Computed values

At the DFT (r2SCAN) level, Zr2CrN [P63/mmc] (remark: not the ground state) shows a ΔE_f of -0.76 eV per atom.